Crystal, Symmetry, Case, Method, Longest distance from Se to its first shell of neighbours [Å], Change in volume [%]
C26H18Se2, P-1, at 1 GPa, r2SCAN+D3(BJ), 1.932, -6.902